Computed values

* Zr₄VB₃N₂ (R-3m, rhombohedral): PET-OMat-S (machine-learned potential) Hill shear modulus 115.3 GPa, VRH Young's modulus 291.0 GPa, elastic stiffness c11 340.9 GPa, elastic stiffness c12 140.6 GPa, elastic stiffness c13 135.2 GPa, elastic stiffness c33 328.2 GPa
* CaB₂O₃F₂ (P31m, trigonal): hybrid DFT (HSE06) (remark: doubtful: two programs disagree under PBEsol) Hill shear modulus 28.25 GPa, VRH Young's modulus 75.48 GPa, Poisson's ratio νH in the Hill approximation 0.336